Computed values

- DyFe₃Co₂ [P6/mmm, #191], compare: mixture: DFT-PBEsol (remark: 4f levels left out) volume in PBEsol 13.63 Å³ per atom, formation energy in PBEsol -0.055 eV per atom